Simulation summary

## I4/mmm Ca4P2O(001) on P42/mnm SnO2(100)
r2SCAN+rVV10 with HSE06 band edges results
valence-band offset (Ca4P2O minus SnO2): 3.25 eV
conduction-band offset (Ca4P2O minus SnO2): 2.43 eV

## Si–Si0.96875Ge0.03125 heterointerface grown on Si0.75Ge0.25(001)
HSE06 + spin-orbit coupling results
conduction-band offset (Si0.96875Ge0.03125 minus Si): 0.0215 eV
valence-band offset (Si minus Si0.96875Ge0.03125): -0.0123 eV
calculated Eg(Si): 0.961 eV
calculated Eg(Si0.96875Ge0.03125): 0.970 eV